Calculated properties

crystal, symmetry, case, method, remark, result
"wz-GaN:Ca,Ge with 12.5% Ca and 12.5% Ge as percentages of all cation sites", -, "stress-free, one quasi-random Ga36Ca6Ge6N48 cell, single domain", DFT (PBEsol), the same calculation in r2SCAN+rVV10 missed its lab check, "piezoelectric coefficient d33 4.2 pm/V; piezoelectric coefficient d31 -2.0 pm/V; piezoelectric coefficient d15 -4.2 pm/V; film piezoelectric modulus d33,f under substrate clamping, along c 2.91 pm/V"
metathesis reaction RhF₆ + Al(C₂H₅)₃ → Rh(C₂H₅)F₅ + Al(C₂H₅)₂F in the gas phase, -, -, PBE0-D3(BJ) on a saddle from the learned potential OrbMol-v2, not checked against measurements; DFT didn't confirm this saddle, transition-state electronic energy relative to the separated reactants (quartet path) -245.3 kJ/mol
otherwise H-covered Ge(001) with a (2×1) reconstruction, -, "reaction BCl3(g) → BCl2* + Cl* (dissociative adsorption) at the two atoms of one dimer (bare Ge and bare Ge), 2.56 nm² cell", rev-vdW-DF2//r2SCAN+rVV10, not checked against measurements, adsorption energy before reaction (negative if bound) -0.58 eV; reaction energy relative to the separated reactants -1.25 eV
O-site N near the a-Al₂O₃/a-InGaZn₄O₇ interface, -, 0.3 Å into the amorphous Al2O3 from interface 1, TASK, one site in one model; the glass itself may hold the carrier; the same calculation in HSE06 missed its lab check, "ε(+1/-1) − E_VBM, a-InGaZn₄O₇ 0.32 eV"
"Hf₀.₅Zr₀.₅O₂ (polar orthorhombic, No. 29) doped with Ge and Ce on 3.12% and 3.12% of the cation sites respectively", -, "stress-free, one quasi-random Hf15Zr15GeCeO64 cell", hybrid DFT (HSE06), not checked against measurements, calculated energy gap (counting any defect levels) 4.12 eV
"GaN(0001) with OH on three of every four top Ga atoms and H₂O on the fourth, with adsorbed CHF₃", -, "coverage 0.95 per nm², intact", r2SCAN+rVV10, "the slab has an unscreened polarization field; the surface is metastable, as it has a lower form", deformation energy of the substrate 0.13 eV; adsorbate strain energy (distortion/interaction analysis) 0.01 eV; interaction energy of the deformed adsorbate and surface -0.47 eV; non-local van der Waals contribution to the adsorption energy -0.15 eV; zero-point vibrational energy difference upon adsorption 0.02 eV; highest normal-mode wavenumber of the adsorbate in the harmonic approximation 3126 cm⁻¹
surface reaction N₂H₄(ads) → 2 NH₂(ads) on Ir(211) with 1.6 preadsorbed acetylacetonate ligands per nm², -, "1.82 nm² cell, acac: acetylacetonate", RPBE//rev-vdW-DF2, "the layer has a lower arrangement that the search missed; the layer rearranges into a higher form than its reference, and a lower one may exist; the search may have missed a lower arrangement of the layer; any barrier to entering the layer is left out", ETS relative to the gas-phase reactant -1.22 eV
diffusion of the O self-interstitial along the (10-14) twin boundary in corundum Al2O3, -, charge 0, DD-PBE0, the same calculation in r2SCAN missed its lab check, energy of the defect at the boundary minus that of the same defect in bulk Al₂O₃ -2.16 eV
"clean, distorted cubic TaN(100) surface", -, "surface Ta atom (bonded to 5 N, and to Cl of the adsorbate; 0.5 Å below the adsorbate-free surface's top heavy atom; one of 3 alike) beside reacted GaCl3 (split into Cl2Ga (on Ta) and Cl (on Ta)), coverage 0.65 per nm²", PBEsol ΔSCF on r2SCAN+rVV10 geometries, "its lab check passed, but had no case like this; the thin slab distorts; the surface is metastable, as it has a lower form; the slab is probably too thin, so it may be 0.4 eV off; other products may be lower", Ta 4f7/2 binding energy shift relative to the substrate peak -0.04 eV
"aqueous InF₂(H₂O)-NHIn(OH)₂(H₂O) + HF₂⁻ reaction (In–N cleavage, InN cluster model)", -, "3 further explicit waters, etchant at 1 mol/L, a path on which the metal first binds the new group", LC-ωPBE-D3(BJ)/SMD//B3LYP-D4, "this method missed its lab check; the change with temperature is unreliable; the metal has fewer neighbors than in many solids, so may react far more easily than its film; the metal may hold too few waters; ωB97M-V's barriers on metals are below measured ones; forms with a further bridge, which can be much lower, were left out", log10 of the per-bond transition state theory rate in s⁻¹ at 80 °C in 1 M etchant 1.7
antipolar o-ZrO₂ (Pbca) doped with 3.12 cat.% Y and with Cl on 1.56% of the anion sites, -, "stress-free, one quasi-random Zr31YO63Cl cell", DFT (PBEsol), not checked against measurements, energy above the polar orthorhombic phase (Pca2_1) -13.2 meV per formula unit
α-cristobalite SiO2(101) with 4.9 F per nm², -, "C atom (in C2H6N; bonded to 3 H and N; one of 2 alike) of reacted Zr(NMe2)4 (split into C6H18FN3Zr (with F from the slab, on O and Si) and C2H6N (on Si)), coverage 0.61 per nm²", r2SCAN+rVV10, other products may be lower, length of the shortest carbon–hydrogen bond 1.09 angstrom; longest C–H bond 1.10 angstrom; internuclear distance of the carbon-nitrogen bond 1.46 angstrom; height above the topmost non-hydrogen atom of the adsorbate-free surface 0.6 angstrom
diamond cubic Si, Fd3̄m, "substitutional Au paired with vanadium in an interstitial position, charge +2, spin 1, about C2v symmetry, nucleus: Si with 4 Si at 2.35 to 2.42 Å and 1 V at 2.77 Å, 2.77 Å from the atom with the most spin, mean of 4 alike", DD-PBE0 on HSE06 geometries, -, net unpaired spin inside the atomic Voronoi polyhedron 0.053 electrons
the gas-phase dissociative electron attachment e⁻ + La(iPr-fmd)3 → La(iPr-fmd)2 + iPr-fmd⁻, -, "iPr-fmd: N,N'-diisopropylformamidinato", B2GP-PLYP-D3(BJ)//ωB97X-D3(BJ), not checked against measurements, minimum energy thermochemically required for the reaction at 0 K 3.19 eV
wurtzite Al₀.₈₆Sc₀.₁₄N(0001) capacitor with shorted WSi₂(110) electrodes, -, "8 cation planes thick, ordered alloy with zigzag chains of the rarer cation, tetragonal WSi2 strained to fit the film, abrupt single-domain model", PBEsol with a finer k-mesh on r2SCAN+rVV10 geometries, the same calculation in HSE06 missed its lab check; the electrode is strained by up to 7.7%; an electrode reconstructed, Schottky barrier for electrons ΦBn (P away from the contact) 1.39 eV; electron barrier height for polarization directed toward the interface 1.78 eV; depth of the valence-band maximum below the electrode Fermi level (P away from the interface) 2.12 eV; hole Schottky barrier height with polarization pointing toward the interface 1.73 eV
4H-SiC, P63mc, "vanadium (V, which isn't a vacancy) on Si's site next to interstitial C, 4H polytype, charge +1, spin 1, on the quasi-cubic site of Si, about C3v symmetry, nucleus: Si with 4 C at 1.85 to 1.96 Å and 1 V at 2.58 Å, 2.58 Å from the atom with the most spin, mean of 3 alike", hybrid DFT (HSE06), the ground state is unsure, net unpaired spin inside the atomic Voronoi polyhedron 0.020 electrons; site-projected net spin of s character (PAW sphere) 0.002 electrons; p contribution to the site's PAW-sphere spin magnetisation 0.004 electrons; integrated d spin density inside the atomic PAW sphere 0.008 electrons